Randomly placed Hf atoms on Al sites in Al (space group Fm-3m) (2.9 per 100 lattice sites) was studied in r2SCAN on PBEsol geometries, where its approximate percentage of the projected density of states at EF on Al atoms equals 81 % and its approximate percentage of the projected density of states at EF on Hf atoms equals 19 %.

Within r2SCAN on PBEsol geometries, a random distribution of In on the Rh sublattice of Rh (rhodium) (space group Fm-3m) (c = 2.9/100 per lattice site) is found to have an approximate percentage of the projected density of states at EF on Rh atoms of 100 % and an approximate percentage of the projected density of states at EF on In atoms of 0.0 %.

Randomly located yttrium vacancy defects (V_Y) in Al3Y (space group P6_3/mmc) (25% of Y sites, equivalent to 6.2 per 100 total lattice sites) was studied in r2SCAN on PBEsol geometries (remark: a cell changed shape, which a film might not allow), where its approximate percentage of the projected density of states at EF on Y atoms equals 53 % and its approximate percentage of the projected density of states at EF on Al atoms equals 47 %.

Randomly placed interstitial N atoms in Nb (space group Im-3m) (6.0 per 100 lattice sites) was studied in r2SCAN on PBEsol geometries, where its approximate percentage of the projected density of states at EF on Nb atoms equals 100 % and its approximate percentage of the projected density of states at EF on N atoms equals 0.0 %.

Within r2SCAN on PBEsol geometries, randomly placed Cl atoms on Al sites in Al3Sc (space group Pm-3m) (5.8 per 100 lattice sites, or 8% of the Al sites) (remark: many defects may have changed form on relaxing) is found to have an approximate percentage of the projected density of states at EF on Sc atoms of 65 %, an approximate percentage of the projected density of states at EF on Al atoms of 30 % and an approximate percentage of the projected density of states at EF on Cl atoms of 5 %.

Within r2SCAN on PBEsol geometries, randomly placed S atoms on Si sites in NiSi (space group Pnma) (12.0 per 100 lattice sites, or 24% of the Si sites) is found to have an approximate percentage of the projected density of states at EF on Ni atoms of 79 %, an approximate percentage of the projected density of states at EF on Si atoms of 13 % and an approximate percentage of the projected density of states at EF on S atoms of 9 %.

A random distribution of interstitial fluorine in CuAl2 (copper dialuminide) (space group I4/mcm) (c = 6.2/100 per lattice site) was studied in r2SCAN on PBEsol geometries, where its approximate percentage of the projected density of states at EF on Cu atoms equals 54 %, its approximate percentage of the projected density of states at EF on Al atoms equals 45 % and its approximate percentage of the projected density of states at EF on F atoms equals 1 %.

Within r2SCAN on PBEsol geometries, randomly placed Cl atoms on Ru sites in Ru (space group P63/mmc) (3.1 per 100 lattice sites) is found to have an approximate percentage of the projected density of states at EF on Ru atoms of 99 % and an approximate percentage of the projected density of states at EF on Cl atoms of 1 %.

Randomly placed Rh atoms on Ir sites in Ir (space group Fm-3m) (25.0 per 100 lattice sites) was studied in r2SCAN on PBEsol geometries, where its approximate percentage of the projected density of states at EF on Ir atoms equals 71 % and its approximate percentage of the projected density of states at EF on Rh atoms equals 29 %.

Within r2SCAN on PBEsol geometries, amorphous Ru30Ta45C25 (melt-quenched) (remark: a learned potential made the glass) is found to have a rough fraction of the site-projected N(EF) on Ru sites of 47 %, a rough fraction of the site-projected N(EF) on Ta sites of 49 % and a rough fraction of the site-projected N(EF) on C sites of 4 %.

Within r2SCAN on PBEsol geometries, a-Ru24Ta36N40 (melted and then quenched) (remark: not fully relaxed; a learned potential made the glass) is found to have a rough fraction of the site-projected N(EF) on Ru sites of 52 %, a rough fraction of the site-projected N(EF) on Ta sites of 40 % and a rough fraction of the site-projected N(EF) on N sites of 7 %.

Within r2SCAN on PBEsol geometries, a random distribution of Nb on the Ti sublattice of TiSi2 (titanium disilicide) (space group Fddd) (9% of Ti sites, equivalent to 2.9 per 100 total lattice sites) is found to have an approximate percentage of the projected density of states at EF on Ti atoms of 77 %, an approximate percentage of the projected density of states at EF on Si atoms of 18 % and an approximate percentage of the projected density of states at EF on Nb atoms of 6 %.